Simulation summary

When originally adsorbate-free Ge(100) with buckled dimer rows in p(2×2) order, with 12.5 N nm⁻² added by adsorption (lateral cell area of 1.28 nm²) is calculated with r2SCAN+rVV10 (remark: a rebuilt layer, which a real surface needn't reach; from a provisional projection), the mean ICOHP of the intact back bonds to Ge before the modification (surface Ge bonded to 2 N of the added atoms) is -5.02 eV and the mean ICOHP of the intact back bonds to Ge after the modification (surface Ge bonded to 2 N of the added atoms) is -5.04 eV.